Compound	Symmetry	Case	Functional	Result
Ru2Al3	I4/mmm	bismuth-on-aluminum substitution, the lowest of the inequivalent sites	r²SCAN	net Bader charge of bismuth 0.28 e; Bi site moment, m(Bi) 0 μB; defect relaxation volume 10.5 Å3; shortest bismuth-ruthenium distance 2.69 Å; shortest bismuth-aluminum distance 2.89 Å
TiTaN2	I4_1/amd	nitrogen-vacancy-assisted migration of nitrogen-site bismuth, an ordered alloy	r²SCAN	Bader charge on Bi in the most stable configuration -0.87 e; magnetic moment of Bi in the lowest-energy state 0 μB; defect-induced volume change upon relaxation, lowest-energy state 22.2 Å3; minimum Bi-Ti distance in the ground state 2.46 Å; minimum Bi-Ta distance in the ground state 2.58 Å; minimum Bi-N distance in the ground state 2.97 Å